DFT results

According to DFT (r2SCAN), interstitial O near the interface of amorphous Al2O3 on amorphous In3GaZn2O8 (2.7 Å into the amorphous In3GaZn2O8 from interface 1, bonded to 1 In + 1 O + 1 Zn at charge +1, bonded to 2 Ga + 1 In at charge -2) (remark: one site in one model; the glass itself may hold the carrier; the defect moves or rebonds away from this site; not converged with the cell's size; the same calculation in HSE06 missed its lab check) has a transition level above valence band of amorphous In3GaZn2O8 (0/-2) of 0.65 eV.
According to TASK, Zn replacing Hf near the interface of an amorphous HfO2 layer on amorphous In3GaZn2O8 (at a depth of 2.0 Å in amorphous HfO2 from interface 1, 8-fold coordinated by O) (remark: one site in one model; includes a wider rearrangement of the stack; involves a charge at which the stack's own anions bond to each other; not converged with the cell's size; the same calculation in HSE06 missed its lab check) has a transition level above valence band of amorphous In3GaZn2O8 (+2/0) of 0.07 eV and a transition level above valence band of amorphous In3GaZn2O8 (0/-2) of 0.36 eV.